| formula | system | theory | remark | diagonal component of the surface stress tensor along the 4.99 Å cell edge (tension positive) [N/m] | surface stress component perpendicular to the 4.99 Å axis (positive in tension) [N/m] | magnitude of the surface shear stress along the 4.99 Å cell edge [N/m] |
|---|---|---|---|---|---|---|
| substrate-free alpha-Ga2O3 film (R-3c corundum) with (0001) orientation and 6 layers of cations | indexed with a = 5.0 Å, b = 5.0 Å, c = 13.4 Å, coverage of 1 HF per 22 Å² on each surface | r²SCAN+rVV10 | not checked against measurements | -1.72 | -1.93 | 1.02 |